Computed values

| formula | symmetry | case | method | remark | result |
|---|---|---|---|---|---|
| Al5Mo | R-3c | 0.2 at.% excess Mo | PBEsol + dilute-defect thermodynamics | the same calculation in r2SCAN missed its lab check on diffusion in compounds; a lower path may exist | Q_eff (Al interstitial, ∥ c, 300 °C), formation plus migration 5.25 eV; Q_eff (Mo interstitial, ∥ c, 300 °C), formation plus migration 5.28 eV |
| orthorhombic HfAl | Cmcm | 0.2 at.% Al-rich | r2SCAN + dilute-defect thermodynamics | this method missed its lab check on diffusion in compounds | effective Arrhenius activation energy at 300 °C for interstitial diffusion of Al along [010], defect formation included 4.23 eV |